First-principles data

1. YCuAs2 (C2/m, No. 12), Al substitutional on As (4-fold site), on 1 of 16 sublattice sites: r²SCAN (remark: doubtful: the cells may differ in a second way, such as a distortion that only some of them made, so their differences needn't come from the stated change) density of states within about 0.4 eV of the Fermi level 0.260 states/eV per atom
2. Ba2V2O7 (P-1), Mo substituting for V (5-fold site), 1 in 8: BLYP net spin moment of the cell 1 μB, largest spin moment on one atom 0.644 μB
3. LaZr2CrN4 (P21/m): r²SCAN density of states within about 0.4 eV of the Fermi level 0.446 states/eV per atom
4. LaIrPdGa2 (P4/nmm): GGA-PBEsol (remark: without LO-TO splitting) highest zone-center phonon frequency 230 cm-1
5. La6NO5(010) (C2/m, No. 12), film 16.3 angstroms in thickness: HSE (remark: doubtful: it includes the strain energy of another functional's geometry) surface energy 1.20 J/m2
6. SrTiVO5 (C2/c, No. 15): AM05 density of states within about 0.4 eV of the Fermi level 0.394 states/eV per atom, spin polarisation near the Fermi level 60.73 %, largest spin moment on one atom 0.678 μB
7. Cs2Li2ZrSe4 (C222, No. 21), neutral vacant Cs site, 36-atom cell, μi = μi(pure element): optB88-vdW (remark: doubtful: it includes the strain energy of another functional's geometry) formation energy 3.69 eV
8. Ca2LaSbO6(001) (P2_1/c, No. 14), film 16.5 angstroms in thickness: r²SCAN+D4 (remark: doubtful: the cells may differ in a second way, such as a distortion that only some of them made, so their differences needn't come from the stated change) theoretical smallest direct gap 3.703 eV
9. La2Ni3AuAs4 (P-4m2, No. 115), neutral H in an interstitial position, periodic cell with 30 atoms: AM05 density of states within about 0.4 eV of the Fermi level 0.434 states/eV per atom
10. Pb5S2Se3(100) (Immm, No. 71), film 8.5 angstroms in thickness: HSEsol ionization energy 5.09 eV
11. Ta5VC3 (P3m1, No. 156), neutral vacant Ta site (site 3 of 5), 36-atom cell, μi = μi(pure element): PET-OMAD-S (machine-learned potential) formation energy 4.57 eV
12. HfOsP (P31m, No. 157), Se substitutional on P (next to 6 Hf and 3 Os), on 1 of 9 sublattice sites: SCAN density of states within about 0.4 eV of the Fermi level 0.409 states/eV per atom
13. Ag2GeTe3(010) (Cmc2_1, No. 36), film 11.4 angstroms in thickness: r²SCAN+D3(BJ)-ATM electron affinity 4.65 eV
14. Sn6GeSi9 (Cm, No. 8): r²SCAN lattice constant a 7.196 Å, lattice constant b 4.155 Å, lattice constant c 27.38 Å
15. In2Sn (C2/m, No. 12): GGA-PBEsol volume 25.9 Å³/atom
16. Ba2NiP (R3m), La substituting for Ba (site 2 of 2), 1 in 14: HSE substitution energy -0.50 eV